Calculated properties

Task: estimate the r2SCAN+rVV10 result for a polar o-phase (Pca21) ZrO2 (111) film with 3 layers of metal ions and vacuum on both sides (1 O²⁻ relocated to the positive face from the negative face for every 92 Å², 1 by 2 surface cell, polar direction parallel to c) (remark: not checked against measurements).
Answer: average metal–oxygen bond distance for O bonded to 2 cations at the positively poled surface 2.01 Å, mean net Bader charge of O coordinated to 2 metal atoms at the positive polar face -1.26 e, average metal–oxygen bond distance for O bonded to 3 cations at the positively poled surface 2.15 Å, mean net Bader charge of O coordinated to 3 metal atoms at the positive polar face -1.34 e, average metal–oxygen bond distance for O bonded to 4 cations at the positively poled surface 2.22 Å and mean net Bader charge of O coordinated to 4 metal atoms at the positive polar face -1.35 e

Task: estimate the r2SCAN+rVV10 result for a substrate-free ultrathin HfO2 film (polar orthorhombic Pmn21 parent phase, (101) orientation, 8 cation layers) (indices referred to a 3.4 × 5.1 × 3.8 Å cell, clean surfaces, faces labeled by the as-cut polarization) (remark: not checked against measurements; the film left that phase as it relaxed, and what it became depends on the search).
Answer: average bond length d_avg of O coordinated to 2 metal atoms at the surface with negative polarization charge 2.03 Å, average Bader charge of O bonded to 2 cations at the negative polar face -1.27 e, average bond length d_avg of O coordinated to 3 metal atoms at the surface with negative polarization charge 2.05 Å, average Bader charge of O bonded to 3 cations at the negative polar face -1.31 e, average bond length d_avg of O coordinated to 4 metal atoms at the surface with negative polarization charge 2.19 Å and average Bader charge of O bonded to 4 cations at the negative polar face -1.34 e

Q: What does r2SCAN+rVV10 give for a polar o-phase (Pca21) Hf0.5Zr0.5O2 (100) film with 6 layers of metal ions and vacuum on both sides (polar c axis, alternating Hf and Zr planes, relaxed in-plane lattice parameters, as-cut areas used, clean surfaces labeled by the as-cut polarization) (remark: not checked against measurements; the film left that phase as it relaxed, and what it became depends on the search)?
A: The average bond length d_avg of O coordinated to 2 metal atoms at the surface with negative polarization charge is 1.98 Å, the average Bader charge of O bonded to 2 cations at the negative polar face is -1.24 e, the average bond length d_avg of O coordinated to 4 metal atoms at the surface with negative polarization charge is 2.21 Å and the average Bader charge of O bonded to 4 cations at the negative polar face is -1.37 e.